DFT results

compound  case  functional  remark  result
reaction Rh(C2H4)2(acac)* + O* → Rh(C2H4)2* + CH3C(O)2CHC(CH3)O* on Rh(100)  acac: acetylacetonate  harmonic transition-state theory on rev-vdW-DF2  this method missed its lab check on barriers; only an estimate, as no saddle converged  log10 k_fwd (s⁻¹ per site, unit coverages) at 200 °C -6.0; log10 k_fwd (s⁻¹ per site, unit coverages) at 300 °C -2.7; log10 k_fwd (s⁻¹ per site, unit coverages) at 400 °C -0.3; base-10 logarithm of the per-site reverse rate constant in s⁻¹ at 300 °C and unit coverages -4.4
CO2(ads) → CO(ads) + O(ads) on the Ir(100) surface  -  harmonic transition-state theory on r2SCAN+rVV10//rev-vdW-DF2  the same calculation in rev-vdW-DF2 missed its lab check on barriers  decadic logarithm of the forward rate coefficient in s⁻¹ at 200 °C 11.8; decadic logarithm of the forward rate coefficient in s⁻¹ at 300 °C 12.2; decadic logarithm of the forward rate coefficient in s⁻¹ at 400 °C 12.4; base-10 logarithm of the per-site reverse rate constant in s⁻¹ at 300 °C and unit coverages 3.3; log10 of the probability of reaction per surface impingement from the gas at 300 °C -0.1
dissociation of adsorbed Si3H8 into adsorbed SiH3SiHSiH3 and H on Br-covered, Si-terminated tetragonal MoSi2(112) (6.5 Br nm⁻²)  lateral cell area: 1.24 nm²  harmonic transition-state theory on r2SCAN+rVV10//rev-vdW-DF2  the same calculation in rev-vdW-DF2 missed its lab check on clean surfaces' barriers; the surface itself rearranges; the layer has a lower arrangement that the search missed; the layer rearranges into a higher form than its reference, and a lower one may exist  decadic logarithm of the forward rate coefficient in s⁻¹ at 200 °C -0.7; decadic logarithm of the forward rate coefficient in s⁻¹ at 300 °C 1.4; decadic logarithm of the forward rate coefficient in s⁻¹ at 400 °C 2.9
surface dissociation step Hf(NH)Br4* + * → Hf(NH)Br3* + Br* on Hf/N-terminated HfN(100)  -  harmonic transition-state theory on rev-vdW-DF2  this method missed its lab check on barriers  decadic logarithm of the forward rate coefficient in s⁻¹ at 200 °C 8.3; decadic logarithm of the forward rate coefficient in s⁻¹ at 300 °C 9.0; decadic logarithm of the forward rate coefficient in s⁻¹ at 400 °C 9.5; base-10 logarithm of the per-site reverse rate constant in s⁻¹ at 300 °C and unit coverages 3.0
COOH* → CO2* + H* on Ru(10-15) already carrying 8.9 × 10¹⁴ CO/cm²  lateral cell area: 1.35 nm²  harmonic transition-state theory on r2SCAN+rVV10//rev-vdW-DF2  the same calculation in rev-vdW-DF2 missed its lab check on clean surfaces' barriers; the layer rearranges into a higher form than its reference, and a lower one may exist; the search may have missed a lower arrangement of the layer  decadic logarithm of the forward rate coefficient in s⁻¹ at 200 °C 5.2; decadic logarithm of the forward rate coefficient in s⁻¹ at 300 °C 6.5; decadic logarithm of the forward rate coefficient in s⁻¹ at 400 °C 7.4; base-10 logarithm of the per-site reverse rate constant in s⁻¹ at 300 °C and unit coverages 3.7
reaction Al(dmap)I* → Al(dmap)* + I* on Al/Cu-terminated η2-CuAl(001) (axes b < c < a)  dmap: 1-dimethylamino-2-propoxide  harmonic transition-state theory on optB88-vdW//rev-vdW-DF2  the same calculation in rev-vdW-DF2 missed its lab check on barriers; the saddle has no imaginary mode on a rigid slab  decadic logarithm of the forward rate coefficient in s⁻¹ at 200 °C 9.0; decadic logarithm of the forward rate coefficient in s⁻¹ at 300 °C 9.6; decadic logarithm of the forward rate coefficient in s⁻¹ at 400 °C 10.0
dissociation of surface-bound cyclo[C(CHCH2)CCCHCH] into cyclo[C(CHCH)CCCHCH]* and H* on NiAl(100) terminated by Al  -  harmonic transition-state theory on rev-vdW-DF2  this method missed its lab check on barriers  decadic logarithm of the forward rate coefficient in s⁻¹ at 200 °C 6.9; decadic logarithm of the forward rate coefficient in s⁻¹ at 300 °C 8.1; decadic logarithm of the forward rate coefficient in s⁻¹ at 400 °C 8.9; base-10 logarithm of the per-site reverse rate constant in s⁻¹ at 300 °C and unit coverages 5.0
reaction Al(Me-amd)(CH3)2* → Al(CH3)2* + Me-amd* on Al/Cu-terminated θ-CuAl2(101)  Me-amd: N,N'-dimethylacetamidinate  harmonic transition-state theory on optB88-vdW//rev-vdW-DF2  the same calculation in rev-vdW-DF2 missed its lab check on barriers  decadic logarithm of the forward rate coefficient in s⁻¹ at 200 °C 11.2; decadic logarithm of the forward rate coefficient in s⁻¹ at 300 °C 11.5; decadic logarithm of the forward rate coefficient in s⁻¹ at 400 °C 11.7; base-10 logarithm of the per-site reverse rate constant in s⁻¹ at 300 °C and unit coverages 12.0; log10 of the probability of reaction per surface impingement from the gas at 300 °C 0.0
elementary step Ni(CH2CHCH2)2* → Ni(CH2CHCH2)* + CH2CHCH2* on the Ni/Si termination of NiSi(111) in the presence of 2.6 preadsorbed Si atoms/nm²  lateral cell area: 1.16 nm²  harmonic transition-state theory on rev-vdW-DF2  this method missed its lab check on clean surfaces' barriers; may be too fast, as any rise to the separated fragments isn't counted  decadic logarithm of the forward rate coefficient in s⁻¹ at 200 °C 9.3; decadic logarithm of the forward rate coefficient in s⁻¹ at 300 °C 9.9; decadic logarithm of the forward rate coefficient in s⁻¹ at 400 °C 10.4; log10 of the probability of reaction per surface impingement from the gas at 300 °C 0.0
reaction HfF4* + Si* → HfF3* + SiF* on Si-terminated HfSi(210) (axes b < c < a)  -  harmonic transition-state theory on optB88-vdW//rev-vdW-DF2  the same calculation in rev-vdW-DF2 missed its lab check on barriers; the saddle is only one stage's, and another may be higher; the barrier may be too low, as DFT didn't follow the whole path; DFT didn't follow the whole path  log10 k_fwd (s⁻¹ per site, unit coverages) at 200 °C 0.6; log10 k_fwd (s⁻¹ per site, unit coverages) at 300 °C 2.8; log10 k_fwd (s⁻¹ per site, unit coverages) at 400 °C 4.3; base-10 logarithm of the per-site reverse rate constant in s⁻¹ at 300 °C and unit coverages 11.1
reaction MoH2(EtCp)2* → MoH2(EtCp)* + (EtCp)* on Mo(110) precovered with 1.7 (EtCp) per nm²  lateral cell area: 1.75 nm²  harmonic transition-state theory on rev-vdW-DF2  this method missed its lab check on clean surfaces' barriers; an adsorbate's ring lies on the surface, and has nearly left its metal; only an estimate, as no saddle converged; may be too fast, as any rise to the separated fragments isn't counted  decadic logarithm of the forward rate coefficient in s⁻¹ at 200 °C 4.2; decadic logarithm of the forward rate coefficient in s⁻¹ at 300 °C 5.6; decadic logarithm of the forward rate coefficient in s⁻¹ at 400 °C 6.7
surface reaction CH3F_ads → CH3_ads + F_ads on C54-type TiSi2(131) terminated by both Si and Ti atoms (axis convention a < b < c)  -  harmonic transition-state theory on optB88-vdW//rev-vdW-DF2  the same calculation in rev-vdW-DF2 missed its lab check on barriers; a structure isn't fully relaxed  decadic logarithm of the forward rate coefficient in s⁻¹ at 200 °C 10.1; decadic logarithm of the forward rate coefficient in s⁻¹ at 300 °C 10.8; decadic logarithm of the forward rate coefficient in s⁻¹ at 400 °C 11.3; base-10 logarithm of the per-site reverse rate constant in s⁻¹ at 300 °C and unit coverages -8.4; log10 of the probability of reaction per surface impingement from the gas at 300 °C 0.0